r2SCAN+U+rVV10 predicts that Rb3Mn2Br2Cl5 (space group I4/mmm) has an electrons per atom (filled shells, Cl 3p) of 5.7 and a band centre from the valence band top (filled shells, Cl 3p) of -2.08 eV.

r2SCAN gives tetragonal SrLa₂Mg₃ (space group No. 123) a volume of 33 Å³/atom.